DFT results

r²SCAN predicts that HfGeO4 (I41/a) has a low-frequency dielectric constant of 16.2.
HSE06 gives Y2HgO4 (C2/m) a magnetic moment of 0.00 μB per atom.